Calculated properties

crystal	symmetry	case	theory	density of states within about 0.4 eV of the Fermi level [states/eV per atom]
Ti2AlC MAX phase	P63/mmc, #194	O_C defect, sublattice concentration 1/8	PBEsol+U	0.396
GeBiGaTe4	C2/m	-	r²SCAN+rVV10	0.301
NbWO5	C2/c, #15	-	WC	0.449
WMoCuAl9	P312, #149	Sn_Al defect (site 4 of 4), sublattice concentration 1/27	mBEEF	0.441
W2SnTe2S2Se2	-	atomically thin sheet	r²SCAN+rVV10	0.304
TaNbW4	P-3m1, #164	-	r²SCAN+SOC	0.475
Pt2AuTe3	P-3m1, #164	-	r²SCAN	0.379
La2Ag3CuSn4	P-4m2, #115	neutral V_Sn defect (site 1 of 3), 30 atoms per supercell	r²SCAN	0.410
Cu3AsS2Se2	Fmm2	Sn substituting for As, 1 in 4	HSE06	0.233
Sc4Pt2PdCu	R-3m, #166	Ag_Pt defect, sublattice concentration 1/8	r²SCAN+rVV10+SOC	0.589
LaScAl4	C2/m	neutral Sc-on-La antisite, 36-atom cell	SG4	0.600
CaSc2Pt3	P4/mmm, #123	-	optB88-vdW	0.513